| Formula | Symmetry | Case | Theory | Remark | Result |
|---|---|---|---|---|---|
| bimolecular gas-phase O-transfer step from MoBr4 + N2O to MoOBr4 + N2 | - | - | PBE0-D3(BJ) on a saddle from the learned potential OrbMol-v2 | not checked against measurements; DFT didn't confirm this saddle; a far lower saddle may exist | triplet transition-state electronic energy versus separated reactants 172.9 kJ mol⁻¹ |
| isolated Mg adatom at the B-type step (triangular microfacet) on Ir(111) | - | - | transition-state theory on PBEsol with r2SCAN+rVV10's prefactor | the same calculation in r2SCAN+rVV10 missed its lab check on barriers; only a scale, as the barrier is under 3 kT | per-path rate constant for adatom hopping on the terrace at 250 °C 1.9e+11 s⁻¹; per-path rate constant for adatom hopping on the terrace at 400 °C 3.5e+11 s⁻¹ |
| SiO2(101) (α-cristobalite, 4.9 single silanols/nm²) | - | band of the O-H stretch of hydrogen-bonded OH bonded to Si (one mode per cell) at the reacting site before the step O-HfCl3* + MeOH → O-HfCl2(OMe)* + HCl (earlier: HfCl4 binds at O-H and loses Cl as HCl), A_cell = 1.6 nm² | rev-vdW-DF2 | - | mean bond length ⟨r⟩ of the stretching bonds 0.981 Å |
| single Sn adatom at a close-packed step on the Rh(100) surface | - | - | RPBE | - | adsorption energy difference between the foot of the step and the terrace (step minus terrace, negative if the step is favored) -0.289 eV |
| amorphous Al2O3 with 7.2 OH groups/nm² | - | C atom (in a molecule with no bond to the surface; bonded to O and Ru; one of 3 alike) of intact adsorbed tricarbonyl(1,3-cyclohexadiene)ruthenium, adsorption density 0.90 nm⁻² | r2SCAN ΔSCF on r2SCAN+rVV10 geometries | not checked against measurements; one small patch, and a learned potential made the glass; the surface is metastable, as it has a lower form | core-level C 1s binding-energy shift (relative to C bonded to O and Ru in gaseous Ru(chd)(CO)3) -0.22 eV; initial-state part of the C 1s shift (relative to C bonded to O and Ru in gaseous Ru(chd)(CO)3) 0.61 eV; final-state (screening) part of the C 1s shift (relative to C bonded to O and Ru in gaseous Ru(chd)(CO)3) -0.83 eV |
| beta-Ga2O3 | No. 12 | Li–Hf defect pair (LiGa–HfGa), net charge -1, at the Ga lattice position having 6 O atoms 1.94 to 2.07 Å away | r²SCAN | such values missed their lab check | O 1s XPS binding energy shift from the pristine host (initial-state approximation, one atom 3.3 Å away from the defect center) -1.38 eV; initial-state O 1s ΔBE referenced to the defect-free host (1 atom, distance to defect center 3.4 Å, algebraic minimum over 2 nonequivalent sites at that distance) -1.09 eV; initial-state O 1s core-level shift (CLS, binding-energy scale) from pristine bulk for one atom in the shell 3.4 Å from the defect center, higher in value of the shell's 2 site classes -0.14 eV; O 1s XPS binding energy shift from the pristine host (initial-state approximation, one atom 3.5 Å away from the defect center) -0.28 eV |
| a shorted capacitor of polar (Pca21) Hf0.5Zr0.5O2 (111) between Ru(0001) electrodes | - | 6 cation planes thick, ordered alloy, hcp Ru strained to fit the film, abrupt single-domain model, polarization counted from cubic fluorite, with Mo in place of all the outermost cations and 1 O added for each outermost cation at its top interface, polarized toward the top interface | PBEsol on r2SCAN+rVV10 geometries | the same calculation in HSE06 missed its lab check; rough, as the potential in the film isn't linear; the film became distorted at an interface | electron SBH at the interface on the tail side of the polarization vector 1.72 eV; φ_Bn at the interface where P points from the film into the electrode 2.00 eV; depth of the valence-band maximum below the electrode Fermi level (P away from the interface) 2.39 eV; E_F − E_V at the interface that the polarisation points towards 2.11 eV |
| Be-Ge co-doped wurtzite AlN with 4.17% Be and 4.17% Ge on the cation sites | - | 0 GPa, one Al44Be2Ge2N48 quasirandom supercell, spatially uniform +P to −P switching through P6_3/mmc | PBEsol | not checked against measurements | polarization reversal barrier 214.0 meV per formula unit; relative energy of the reversed state (initial state = 0, dopants not redistributed) 0.3 meV per formula unit; spontaneous polarisation along c, taken as half the switched charge 135.1 μC/cm2 |
| polar orthorhombic Hf0.5Zr0.5O2(001) thin film (space group Pca2_1) with tungsten (001) top and bottom electrodes shorted together | - | single-domain cation-ordered film of 8 cation layers, sharp interfaces, bcc W electrodes strained to the film lattice, P relative to cubic fluorite | TASK on r2SCAN+rVV10 geometries | the same calculation in r2SCAN+rVV10 missed its lab check; the electrode is strained by up to 5.2%; includes any change in the interface's bonding | electron barrier change ΔΦ_n upon polarization switching (away from the electrode minus toward it) -0.34 eV |
| a-InGaO (In:Ga = 1:2) | - | O atom (bonded to 1 In and 2 Ga at 1.83 to 2.18 Å) (the higher in coupling of 2 such), non-defective cell, melt-quench realization 8 | LAK on r2SCAN geometries | such values missed their lab check; a learned potential made the glass | C_Q(¹⁷O) 5.88 MHz |
| amorphous HfO2 with 6.7 OH per nm² | - | surface Hf atom (bonded to 6 O, and to F of the adsorbate; 3.1 Å below the adsorbate-free surface's top heavy atom) beside reacted CF2 (turned into CHF2 (with H from the slab, on Hf and O)), coverage 0.84 per nm² | r2SCAN ΔSCF on r2SCAN+rVV10 geometries | its lab check passed, but had no case like this; one small patch, and a learned potential made the glass; its calibration, in a metal, may not carry over; other products may be lower; less sure for a transition metal in a compound | Hf 4f7/2 core-level binding energy (CLBE, from the surface's pre-adsorption vacuum level, aligned to one measured peak) 21.15 eV |
| a-InGaO (In:Ga = 3:1) | - | O atom (of a hydroxyl; neighbours In at 2.20 Å (which has 5 O), In at 2.24 Å (6 O), In at 2.27 Å (6 O); H at 1.017 Å; 1.02 Å from the defect) at an O vacancy holding two H (charge +2; as one H on metal and a hydroxyl; the missing O was bonded to 4 In; nearest metals In at 2.2 Å, In at 2.2 Å, In at 2.2 Å, In at 2.7 Å and In at 3.8 Å) | HSE06 on r2SCAN geometries | such values missed their lab check; a learned potential made the glass; the sign means little, as η is near 1 | C_Q(¹⁷O) 3.67 MHz; quadrupolar asymmetry parameter η_Q 0.88 |
| β-phase Si3N4(0001) with 6.0 nm⁻² OH and 6.0 nm⁻² NH, with 0.7 nm⁻² OH exchanged for Br | - | reaction OH(surface) + 1/2 Br2(g) → Br(surface) + 1/2 O2(g) + 1/2 H2(g), A = 1.50 nm² per surface cell | HSE06//r2SCAN+rVV10 | not checked against measurements; the starting surface has a lower form | coverage-averaged reaction energy, 0 → this coverage 2.49 eV |
| the aqueous cleavage of the Ge-Si bond of Ge(OH)3-SiH3 (a cluster model of SiGe) by OH⁻ with N(CH3)4⁺ | - | 3 further explicit waters, etchant at 1 mol/L, its parts already together, associative path | PBE0-D3(BJ)/SMD//B3LYP-D4 | this method missed its lab check | ΔG_RC relative to isolated reactants (T = 25 °C) -10.1 kJ mol⁻¹; G(TS1) − G(separated reactants) for Ge–O formation at 25 °C 24.8 kJ mol⁻¹; ΔG(INT1, adduct) at 25 °C relative to separated reactants 7.0 kJ mol⁻¹; Gibbs free energy of TS2 (Ge–Si bond cleavage) relative to the separated reactants at 25 °C 72.5 kJ mol⁻¹; free energy of intermediate 2, with the bond cleaved and a new group on the centre, relative to the isolated reactants at 25 °C 67.3 kJ mol⁻¹; Gibbs free energy change at 25 °C from the isolated reactants to the third transition state (transfer of hydrogen) 69.3 kJ mol⁻¹ |
| 0.5 ML O(3-fold hollow)/Mo(110)-(2×1) | - | C atom (bonded to 2 H, N and C; one of 4 alike) of intact adsorbed Hf(NEtMe)4, adsorption density 0.55 nm⁻² | r2SCAN on r2SCAN+rVV10 geometries | at best metastable, as a reacted form is lower | Q_Bader of C (ground state) 0.37 e; final-state partial charge on C from Bader analysis, including the charge of the core hole -0.77 e; core-hole-induced increase in the adsorbate's Bader electron count (overestimates CT) 0.41; initial-state C 1s CLS range over like atoms (max − min) 0.34 eV |
| amorphous MgSiO3 | - | one Ar atom, at one cell's bottleneck, in a ring of 3 Mg, 3 Si and 6 O atoms, centred 1.05 Å from the nearest atom of the undisturbed glass, closest contact Ar to Mg 2.29 Å | r2SCAN on r2SCAN+rVV10 geometries | not checked against measurements; a learned potential made the glass; bonds of the glass change; a lower path may be missing | E_TS − E_gas for permeation (TS: highest point of the easiest path through the glass, gas: free-gas reference state) 4.05 eV; activation energy for diffusion, from the most stable site to the top of the easiest path through the glass 3.59 eV |